First-principles data

Fe2GaAl (Fm-3m), neutral Ga vacancy, 32-atom cell / HLE17 / DOS within ~0.4 eV of EF 0.691 states/eV per atom / spin polarisation near the Fermi level -56.29 % / maximum local spin moment 2.554 μB
trigonal Ga3BN2P2 (P3m1) / r²SCAN / DOS within ~0.2 eV of EF 0.049 states/eV per atom
SnGe2Si2 (C2/m), (110) surface, 8.0 Å film, hydrogen-capped / HSE03 / computed Eg (direct) 2.106 eV
tetragonal TiAlN (100) surface (I-4m2), 8.3 Å slab / LDA (remark: doubtful: it includes the strain energy of another functional's geometry) / γ_surf 1.52 J/m²